First-principles data

Formula  Symmetry  Case  Theory  Remark  e²Qq/h (¹⁴N) [MHz]  net spin within the atom's Voronoi cell [electrons]
wurtzite AlN  P63mc  W on Al's site, charge 0, spin 3/2, about Cs symmetry, nucleus: N with 3 Al at 1.87 to 1.89 Å and 1 W at 2.00 Å, 2.0 Å from the atom with the most spin, mean of 2 alike  r²SCAN on HSE06 geometries  the ground state is unsure  -0.57  0.130